First-principles data

We ran ωB97M-V//r²SCAN+rVV10 on the ligand transfer F* + B(CH3)3 → CH3* + BF(CH3)2, which hands CH3 to a top Al atom (originally bonded to 6 F) on six-coordinate site of α-AlF3(01-12) (1.92 nm² surface cell) (remark: not checked against measurements) and found that its adsorption energy before reaction (negative if bound) is -0.71 eV, its reaction energy (from the separated reactants to the separated products) is 0.46 eV, its reaction energy (from the separated reactants to the adsorbed products, before desorption) is -0.85 eV and its desorption energy of the gaseous product is 1.31 eV. We ran r²SCAN+rVV10 on the etch step (*Ge)(*GeH)GeBr2 + Br2(g) → (*GeH)GeBr3 + *GeBr (Br2 breaking the Ge-Ge back bond; once the site has reacted with 1 HBr) on Ge(110), with one H on each top Ge atom (1.36 nm² cell) (remark: not checked against measurements) and found that its adsorption energy before reaction (negative if bound) is -0.49 eV and its reaction energy (from the separated reactants to the product) is -3.01 eV. When the etch step (*N)SiF3 + H2O(g) → *NH + SiF3(OH)(g) (H2O breaking the last Si-N back bond; once the site has reacted with 2 HF; the site also has a dative bond to *NH2) on β-Si3N4(10-10) with NH2 and NH coverages of 4.5 and 4.5 nm⁻² (1.32 nm² surface cell) is calculated with RPBE//r²SCAN+rVV10 (remark: not checked against measurements), the adsorption energy before reaction (negative if bound) is -0.21 eV and the reaction energy (from the separated reactants to the separated products) is -0.71 eV. When the reaction O-H* + MnCp2 → O-Mn(C5H5)* + CpH (first ligand exchange) on α-cristobalite SiO2(101) with 4.9 single Si-OH groups per nm² (1.63 nm² surface cell) is calculated with rev-vdW-DF2//r²SCAN+rVV10 (remark: not checked against measurements), the adsorption energy before reaction (negative if bound) is -1.80 eV, the reaction energy (from the separated reactants to the separated products) is -0.34 eV, the reaction energy (from the separated reactants to the separated products, at the best site found) is -0.53 eV, the reaction energy (from the separated reactants to the adsorbed products, before desorption) is -0.91 eV and the desorption energy of the gaseous product is 0.58 eV. When the etch step (*Ge)2(*GeH)Si(OH) + H2O(g) → (*Ge)(*GeH)Si(OH)2 + *GeH (H2O breaking the Si-Ge back bond) on Si0.5Ge0.5(100) with each Si–Ge dimer capped by OH at Si and H at Ge, alternating sides along the row (Si site, starting coordination 1 O (1.66 Å) + 3 Ge (2.38, 2.39, 2.46 Å), rupture of the 2.39 Å bond, lateral cell area 1.22 nm²) is calculated with rev-vdW-DF2//r²SCAN+rVV10 (remark: not checked against measurements; one random arrangement of the alloy), the adsorption energy before reaction (negative if bound) is -0.61 eV, the reaction energy (from the separated reactants to the product) is -0.38 eV and the reaction energy (from the separated reactants to the product, at the best site found) is -0.43 eV. When the reaction O-H* + Si2Cl6 → O-Si(SiCl3)Cl2* + HCl (first ligand exchange; SiCl3 = trichlorosilyl) on hydroxylated wz-ZnO(10-10) surface bearing 3.0 terminal and 3.0 bridging OH plus 3.0 H2O per nm² (1.34 nm² surface cell) is calculated with ωB97M-V//r²SCAN+rVV10 (remark: not checked against measurements; that state lies past the path's highest saddle), the adsorption energy before reaction (negative if bound) is -1.16 eV. When the reaction O-H* + ZnEt2 → O-ZnEt* + C2H6 (first ligand exchange) on hydroxylated β-Ga2O3(010) facet with 5.8 terminal OH and 5.8 bridging OH per square nanometre (1.37 nm² supercell) is calculated with rev-vdW-DF2//r²SCAN+rVV10 (remark: not checked against measurements), the adsorption energy before reaction (negative if bound) is -0.74 eV, the reaction energy (from the separated reactants to the separated products) is -1.84 eV, the reaction energy (from the separated reactants to the separated products, at the best site found) is -1.90 eV, the reaction energy (from the separated reactants to the adsorbed products, before desorption) is -2.10 eV and the desorption energy of the gaseous product is 0.27 eV. We ran RPBE//r²SCAN+rVV10 on the reaction SiH3CH3(g) → SiH2CH3* + H* (dissociative adsorption) at the two atoms of one dimer (bare Si and bare Si) on clean Si(001)-2×1 with +1.5% in-plane biaxial strain (2.44 nm² surface cell) (remark: not checked against measurements) and found that its adsorption energy before reaction (negative if bound) is 0.04 eV. When the reaction GeH4(g) → GeH3* + H* (dissociative adsorption) at the two atoms of one dimer (bare Si and bare Si) on otherwise H-covered 3C-SiC(001)-2×1 (1.52 nm² cell) is calculated with HSE06-D3(BJ)//r²SCAN+rVV10 (remark: not checked against measurements), the adsorption energy before reaction (negative if bound) is -0.71 eV and the reaction energy (from the separated reactants to the product) is -3.48 eV. When the ligand transfer F* + SiHCl(CH3)2 → H* + SiFCl(CH3)2, which hands H to a top Hf atom (originally bonded to 6 F) on HfF4 in the amorphous phase (1.39 nm² surface cell) is calculated with r²SCAN+rVV10 (remark: not checked against measurements; one site of one small amorphous model), the adsorption energy before reaction (negative if bound) is -0.88 eV, the reaction energy (from the separated reactants to the separated products) is 0.90 eV, the reaction energy (from the separated reactants to the adsorbed products, before desorption) is 0.09 eV and the desorption energy of the gaseous product is 0.81 eV. We ran r²SCAN+rVV10 on the reaction O-H* + SiH3Cl → O-SiH3* + HCl (first ligand exchange) on hydroxylated α-Al2O3(0001) surface bearing 15.3 bridging OH per nm² (1.37 nm² supercell) (remark: not checked against measurements) and found that its adsorption energy before reaction (negative if bound) is -0.45 eV, its reaction energy (from the separated reactants to the separated products) is -0.02 eV and its reaction energy (from the separated reactants to the separated products, at the best site found) is -0.22 eV. When the reaction SiH2(g) + Cl* → SiH2Cl* (insertion in a surface bond) at a surface Sn atom next to Ge on (2×1) phase of Cl-covered Ge(001) (2.56 nm² surface cell) is calculated with RPBE//r²SCAN+rVV10 (remark: not checked against measurements; a structure isn't fully relaxed), the adsorption energy before reaction (negative if bound) is -1.10 eV and the reaction energy (from the separated reactants to the product) is -2.68 eV. We ran r²SCAN+rVV10 on the ligand transfer F* + B(OCH3)3 → OCH3* + BF(OCH3)2, which hands OCH3 to a top Hf atom (originally bonded to 5 F and 3 O) on fluorinated monoclinic HfO2(-111) surface at a F coverage of 18.3 nm⁻² (1.31 nm² surface cell) (remark: not checked against measurements; the starting site has a lower form; the surface is metastable, as it has a lower form) and found that its adsorption energy before reaction (negative if bound) is -0.98 eV and its reaction energy (from the separated reactants to the separated products, in the surface's lowest form found) is -0.35 eV. When the reaction H2(g) + C2H5* → H* + C2H6(g) (exchange with a surface group; the molecule's H atom bonds to the surface group's C atom, and the rest of the molecule stays on the surface) at a surface Al atom on otherwise bare AlN(10-10) (co-adsorbed H on an adjacent N, slab supercell with 1.23 nm² surface area per side) is calculated with HSE06-D3(BJ)//r²SCAN+rVV10 (remark: not checked against measurements), the adsorption energy before reaction (negative if bound) is -0.32 eV, the reaction energy (from the separated reactants to the separated products) is -0.07 eV, the reaction energy (from the separated reactants to the adsorbed products, before desorption) is -0.62 eV and the desorption energy of the gaseous product is 0.55 eV. We ran RPBE//r²SCAN+rVV10 on the ligand transfer F* + Ga(CH3)3 → CH3* + GaF(CH3)2, which hands CH3 to a top Zr atom (originally bonded to 6 F) on β-ZrF4(-111) surface (1.80 nm² surface cell) (remark: not checked against measurements) and found that its adsorption energy before reaction (negative if bound) is 0.23 eV, its reaction energy (from the separated reactants to the separated products) is 1.17 eV, its reaction energy (from the separated reactants to the adsorbed products, before desorption) is 0.56 eV and its desorption energy of the gaseous product is 0.61 eV. When the reaction O-H* + Ga(NMe2)3 → O-Ga(NMe2)2* + HNMe2 (first ligand exchange) on hydroxylated bixbyite In2O3(111) with 3.4×10¹⁴ cm⁻² bridging OH groups (1.78 nm² surface cell) is calculated with rev-vdW-DF2//r²SCAN+rVV10 (remark: not checked against measurements; a more strongly bound state lies off this path), the adsorption energy before reaction (negative if bound) is -2.16 eV. When the reaction Ga(CH3)3(g) → Ga(CH3)2* + CH3* (dissociative adsorption; Ga(CH3)2 goes to the As atom and CH3 to the Ga atom) at two bonded surface atoms (bare Ga and bare As) on clean GaAs(110) under +3.0% biaxial strain (1.44 nm² surface cell) is calculated with HSE06-D3(BJ)//r²SCAN+rVV10 (remark: not checked against measurements), the adsorption energy before reaction (negative if bound) is -1.11 eV and the reaction energy (from the separated reactants to the product) is -1.67 eV. We ran rev-vdW-DF2//r²SCAN+rVV10 on the reaction O-H* + WF6 → O-WF5* + HF (first ligand exchange) on hydroxylated rutile SnO2(110), with 4.7 terminal OH and 4.7 bridging OH per nm² (1.29 nm² cell) (remark: not checked against measurements; other bonds change too; sensitive to the slab's thickness) and found that its adsorption energy before reaction (negative if bound) is -0.39 eV. We ran RPBE//r²SCAN+rVV10 on the reaction N2H4 → NHNH2* + H* (dissociative adsorption) on uncovered Cu(111) surface (0.88 nm² surface cell) (remark: not checked against measurements) and found that its adsorption energy before reaction (negative if bound) is 0.04 eV and its reaction energy (from the separated reactants to the product) is 0.37 eV. We ran r²SCAN+rVV10 on the reaction AsH3(g) → AsH2* + H* (dissociative adsorption; AsH2 goes to the Ga adatom and H to the N rest atom) at an adatom and the nearest rest atom (bare Ga and bare N) on clean GaN(000-1)-(2×2) surface with Ga adatoms (1.05 nm² surface cell) (remark: not checked against measurements) and found that its adsorption energy before reaction (negative if bound) is -0.78 eV and its reaction energy (from the separated reactants to the product) is -3.42 eV. When the ligand transfer F* + SiCl4 → Cl* + SiFCl3, which hands Cl to a top Ga atom (originally bonded to 5 F) on GaF3 in the amorphous phase (1.39 nm² surface cell) is calculated with rev-vdW-DF2//r²SCAN+rVV10 (remark: not checked against measurements; one site of one small amorphous model), the adsorption energy before reaction (negative if bound) is -0.43 eV, the reaction energy (from the separated reactants to the separated products) is -0.86 eV, the reaction energy (from the separated reactants to the adsorbed products, before desorption) is -1.21 eV and the desorption energy of the gaseous product is 0.35 eV. When the etch step CH3Cl(g) → CH3 (on 1 Al) + Cl (on 1 Al and 2 Ni) (CH3Cl breaking its C-Cl bond) on clean (110) surface of NiAl (0.92 nm² surface cell) is calculated with RPBE//r²SCAN+rVV10 (remark: not checked against measurements), the adsorption energy before reaction (negative if bound) is 0.12 eV, the reaction energy (from the separated reactants to the product) is -0.22 eV and the energy of the same dissociation (from the separated reactants to its lowest product found, which may be bonded otherwise than in the equation) is -0.20 eV. When the reaction O-H* + TaCl5 → O-TaCl4* + HCl (first ligand exchange) on hydroxylated m-ZrO2(-111) (4.5 bridging OH nm⁻²) (1.33 nm² surface cell) is calculated with ωB97M-V//r²SCAN+rVV10 (remark: not checked against measurements; a more strongly bound state lies off this path), the adsorption energy before reaction (negative if bound) is -2.81 eV.